Calculated properties

Compound  Symmetry  System  Method  Result
Ti₃C₂N  P3̄m1, trigonal  -  DFT (r2SCAN)  bulk modulus 274 GPa
ordered Ga₀.₈Al₀.₂P₀.₈As₀.₂  Imm2, orthorhombic  biaxial ε∥ = +0.8%, (010) plane  MACE-MPA-0 (machine-learned potential)  volume 21.6 Å³/atom
ordered Hf₂Ta₀.₅Nb₀.₅C₃  C2/m, monoclinic  -  PET-OMat-S (machine-learned potential)  bulk modulus 250 GPa
LaPbSbO₆  P312, trigonal  at 20 gigapascals  GW (G0W0@HSE06)  calculated smallest direct gap 5.026 eV
monobromosilane (SiH₃Br)  Cmc2₁, orthorhombic  -  r2SCAN+D3(BJ)  calculated band gap 5.29 eV
TiMo₂NbC₂  Pm, monoclinic  -  DFT (PBEsol)  energy of formation -0.45 eV/atom
ordered MgSe₀.₅Te₀.₅  P3m1, trigonal  -  hybrid DFT (HSE06)  calculated smallest direct gap 2.652 eV
AlRhPdZn  F4̄3m, cubic  -  DFT (PBEsol)  lowest optical phonon at the zone centre (negative if imaginary) 166.0 cm⁻¹
ordered In₀.₅Al₀.₅S  I4/mcm, tetragonal  -  hybrid DFT (HSE06)  elastic constant C44 26.33 GPa; Poisson's ratio (Hill average) 0.216; longitudinal speed of sound in a polycrystal 4.434 km/s; transverse speed of sound in a polycrystal 2.667 km/s; elastic Debye temperature 309.2 K
HfRh₃B  Pm3̄m, cubic  -  N12-SX  calculated band gap 0.00 eV
NiAgTe  P4/nmm  -  DFT (r2SCAN)  resistivity from phonons at 300 K (in the basal plane) 44.20 μΩ cm; resistivity from phonons at 300 K (along c) 56.56 μΩ cm; electron-phonon coupling constant λ 0.605; electrons' mean free path at 300 K 3.213 nm
Hf4C2SiSn  P-6m2  -  DFT (PBEsol)  volume 16.0 Å³/atom
ordered HgSe₀.₈Te₀.₂  R3m, rhombohedral  -  DFT (r2SCAN)  volume 30.7 Å³/atom
Ca2PdO4  Cmmm  -  AM05  energy of formation -1.92 eV/atom
stannite copper cadmium germanium selenide  -  -  AM05  lowest optical phonon at the zone centre (negative if imaginary) 45.88 cm⁻¹
Al3InAsSb3  Cm  -  DFT (r2SCAN)  hole mass (harmonic mean over directions) 0.184 m_e; highest zone-centre vibration of the computed cell 339.2 cm⁻¹; energy of mixing from In4AsSb3 and Al4AsSb3 in the I-42m structure 3.100 meV/atom